{"compound": "cubic F6NaTl3", "space_group": "Fm-3m", "method": "r²SCAN shifted to the HSE06 gap", "photon energy at which the direct absorption coefficient reaches 10 μm⁻¹ [eV]": 4.93, "absorption coefficient at 589 nm from direct transitions [per μm]": 0.00, "ideal PCE at 0.5 μm absorber thickness (direct transitions only) [%]": 0.0}
{"compound": "Ag3TaS4", "space_group": "P-43m", "method": "r²SCAN+rVV10 shifted to the HSE06 gap", "photon energy at which the direct absorption coefficient reaches 10 μm⁻¹ [eV]": 3.47, "absorption coefficient at 589 nm from direct transitions [per μm]": 0.00, "ideal PCE at 0.5 μm absorber thickness (direct transitions only) [%]": 1.8}
{"compound": "cubic Al3ClK4O12Si3", "space_group": "P-43n", "method": "r²SCAN shifted to the HSE06 gap", "photon energy at which the direct absorption coefficient reaches 10 μm⁻¹ [eV]": 7.95, "absorption coefficient at 589 nm from direct transitions [per μm]": 0.00, "ideal PCE at 0.5 μm absorber thickness (direct transitions only) [%]": 0.0}
{"compound": "cubic B6Cs2H24LiY", "space_group": "Fm-3", "method": "r²SCAN shifted to the HSE06 gap", "photon energy at which the direct absorption coefficient reaches 10 μm⁻¹ [eV]": 6.44, "absorption coefficient at 589 nm from direct transitions [per μm]": 0.00, "ideal PCE at 0.5 μm absorber thickness (direct transitions only) [%]": 0.0}
{"compound": "cubic CaF6NiRb2", "space_group": "Fm-3m", "method": "r²SCAN+U shifted to the HSE06 gap", "photon energy at which the direct absorption coefficient reaches 10 μm⁻¹ [eV]": 8.33, "absorption coefficient at 589 nm from direct transitions [per μm]": 0.00, "ideal PCE at 0.5 μm absorber thickness (direct transitions only) [%]": 0.0}
{"compound": "(N2H6)Cl2", "space_group": "Pa-3", "method": "r²SCAN+rVV10 shifted to the HSE06 gap", "photon energy at which the direct absorption coefficient reaches 10 μm⁻¹ [eV]": 7.38, "absorption coefficient at 589 nm from direct transitions [per μm]": 0.00, "ideal PCE at 0.5 μm absorber thickness (direct transitions only) [%]": 0.0}
{"compound": "SrIn2O4", "space_group": "Fd-3m", "method": "r²SCAN shifted to the HSE06 gap", "photon energy at which the direct absorption coefficient reaches 10 μm⁻¹ [eV]": 4.53, "absorption coefficient at 589 nm from direct transitions [per μm]": 0.00, "ideal PCE at 0.5 μm absorber thickness (direct transitions only) [%]": 0.2}
{"compound": "monoclinic Cl6CuMgRb", "space_group": "C2", "method": "r²SCAN+rVV10 shifted to the HSE06 gap", "photon energy at which the direct absorption coefficient reaches 10 μm⁻¹ [eV]": 1.61, "ideal PCE at 0.5 μm absorber thickness (direct transitions only) [%]": 27.1}
{"compound": "trigonal BaO6RuTi", "space_group": "P312", "method": "r²SCAN shifted to the HSE06 gap", "photon energy at which the direct absorption coefficient reaches 10 μm⁻¹ [eV]": 1.61, "ideal PCE at 0.5 μm absorber thickness (direct transitions only) [%]": 28.7}
{"compound": "Cs2NaAmF6", "space_group": "Fm-3m", "method": "r²SCAN shifted to the HSE06 gap", "photon energy at which the direct absorption coefficient reaches 10 μm⁻¹ [eV]": 7.66, "absorption coefficient at 589 nm from direct transitions [per μm]": 0.00, "ideal PCE at 0.5 μm absorber thickness (direct transitions only) [%]": 0.2}
{"compound": "Tl4PaU3O12", "space_group": "Im-3m", "method": "r²SCAN+U shifted to the HSE06 gap", "photon energy at which the direct absorption coefficient reaches 10 μm⁻¹ [eV]": 4.83, "absorption coefficient at 589 nm from direct transitions [per μm]": 0.00, "ideal PCE at 0.5 μm absorber thickness (direct transitions only) [%]": 0.1}
{"compound": "double perovskite Ba2MoO6Zn", "method": "r²SCAN shifted to the HSE06 gap", "photon energy at which the direct absorption coefficient reaches 10 μm⁻¹ [eV]": 3.96, "absorption coefficient at 589 nm from direct transitions [per μm]": 0.00, "ideal PCE at 0.5 μm absorber thickness (direct transitions only) [%]": 0.3}